Computed values

a regular Si-O bond near the interface of HfO2/SiO2 on Si(001) (1.7 Å into the amorphous SiO2 from interface 1, the upper (001) face of Si against SiO2, total charge 0, reaction: among the atoms of Si-O + H2, a step that breaks Hf-H and H-H and forms O-H and Si-H) was studied in r2SCAN (remark: one path at one site in one model; a more direct path may be much lower; only H's modes are counted; not checked against measurements), where its forward-barrier shift from zero-point motion with hydrogen equals 0.026 eV, its zero-point energy correction to the forward activation energy, with deuterium equals 0.018 eV, its ZPE correction to the reverse activation energy (H) equals -0.132 eV, its change in reverse barrier height due to zero-point energy, D case equals -0.093 eV, its change in reaction energy due to zero-point energy, for hydrogen equals 0.157 eV and its ZPE correction to the reaction energy (D) equals 0.111 eV. gaseous RhCp(SMe2)⁺ (doublet, cation of: (cyclopentadienyl)(dimethyl sulfide)rhodium) was studied in ωB97X-D3(BJ), where its Hirshfeld charge on Rh equals 0.38 e, its total Hirshfeld charge of the cyclopentadienyl group equals 0.25 e, its Hirshfeld charge on the dimethyl sulfide ligand equals 0.36 e, its integrated spin density on the Rh atom (Hirshfeld partitioning) equals 0.70, its sum of Hirshfeld atomic spin populations over the Cp ligand equals 0.26 and its Hirshfeld spin population on the dimethyl sulfide ligand equals 0.04. gaseous Mg(NEtMe)(OH)⁻ (doublet, anion of: (ethylmethylamido)(hydroxo)magnesium) was studied in ωB97X-D3(BJ), where its Hirshfeld charge on Mg equals 0.05 e, its net Hirshfeld charge on the ethylmethylamide ligand equals -0.58 e, its Hirshfeld charge of the hydroxo ligand equals -0.47 e, its integrated spin density on the Mg atom (Hirshfeld partitioning) equals 0.83, its NEtMe spin population (Hirshfeld) equals 0.10 and its sum of Hirshfeld spin populations on O and H of the hydroxo ligand equals 0.06. Slip by 1/3[1-100] on (0001) in Ru (space group P63/mmc) (under 2% compressive biaxial strain in the plane) was studied in RPBE on r²SCAN geometries (remark: not checked against measurements), where its unstable SFE with out-of-plane relaxation only equals 895 mJ/m² and its GSFE at full slip (normal relaxation only) equals 532 mJ/m².